First-principles data

Si2H6 adsorbed on Si(111)-(1×1)-H with monolayer H termination of the top Si atoms, coverage 0.87 per nm², intact / HSE06-D3//r2SCAN+rVV10 (remark: not checked against measurements) / binding energy to the surface (negative if bound) -0.33 eV
BCl3 on θ = 0.5 ML O (threefold hollows, 2×1) on W(110), coverage 0.88 per nm², intact / rev-vdW-DF2 (remark: not checked against measurements; at best metastable, as a reacted form is lower in r2SCAN+rVV10) / binding energy to the surface (negative if bound) -0.84 eV
RuCp2 adsorbed on α-cristobalite SiO2(101) with 2.4 OSiMe3 and 2.4 OH per nm², coverage 0.61 per nm², intact / RPA+rSE@PBEsol//r2SCAN+rVV10 (remark: not checked against measurements; one of several forms of this termination) / binding energy to the surface (negative if bound) -0.48 eV
MgCp2 adsorbed on bare rutile TiO2(110), coverage 0.87 per nm², intact / HSE06-D3//r2SCAN+rVV10 (remark: not checked against measurements; partly dissociated, with a bond stretched by over 18%; depends on the slab's thickness) / binding energy to the surface (negative if bound) -2.04 eV
ZnEt2 adsorbed on bare α-Al2O3(0001), coverage 0.73 per nm², intact / r2SCAN+rVV10 (remark: not checked against measurements; at best metastable, as a reacted form is lower in r2SCAN+rVV10) / binding energy to the surface (negative if bound) -2.20 eV
SiMe3Cl adsorbed on bare Ge(100), with buckled dimers (p(2×2)), coverage 0.78 per nm², intact / r2SCAN+rVV10 (remark: this method missed its lab check) / binding energy to the surface (negative if bound) -0.61 eV
CH4 on an a-Si3N4 slab with 4.3 NH2 and 4.3 NH per nm², coverage 0.86 per nm², intact / ωB97M-V//r2SCAN+rVV10 (remark: not checked against measurements; one small patch, and a learned potential made the glass; the surface is metastable, as it has a lower form) / binding energy to the surface (negative if bound) -0.22 eV
CO2 on Hf/N-terminated HfN(100) / optB88-vdW//rev-vdW-DF2 (remark: the same calculation in rev-vdW-DF2 missed its lab check; the program warned about an electronic state) / ΔE_ads (negative for stable adsorption) -1.83 eV / formation energy relative to H2O(g), CH4(g) and H2(g) 0.04 eV
GaEt3 adsorbed on Si0.5Ge0.5(100)-(2×1), with one Cl on each dimer atom, coverage 0.82 per nm², intact / HSE06-D3//r2SCAN+rVV10 (remark: not checked against measurements; one random arrangement of the alloy; at best metastable, as a reacted form is lower in r2SCAN+rVV10) / binding energy to the surface (negative if bound) -0.60 eV
Al(hfac)(CH3)2 adsorbed on Al-terminated θ-CuAl2(001), hfac: hexafluoroacetylacetonate / RPBE//rev-vdW-DF2 (remark: the same calculation in rev-vdW-DF2 missed its lab check) / ΔE_ads (negative for stable adsorption) -0.61 eV / formation energy w.r.t. Al(s) + CH4(g) + H2O(g) + HF(g) + H2(g) 10.44 eV
O3 adsorbed on Ru(0001) precovered with 2.5 acac per nm², 1.59 nm² cell, acac: acetylacetonate / RPBE//rev-vdW-DF2 (remark: the same calculation in rev-vdW-DF2 missed its lab check on clean surfaces; includes a transfer of charge that depends on the cell, and is probably overstated; an adsorbed state may be short-lived; only a state on top of the layer, and a chemisorbed one may have been missed; it may split as it lands) / ΔE_ads (negative for stable adsorption) -0.67 eV
TiF4 on N/Ti-terminated TiN(100) / optB88-vdW//rev-vdW-DF2 (remark: the same calculation in rev-vdW-DF2 missed its lab check) / ΔE_ads (negative for stable adsorption) -3.25 eV / reaction energy of formation from solid titanium, gaseous HF and gaseous H2 -9.23 eV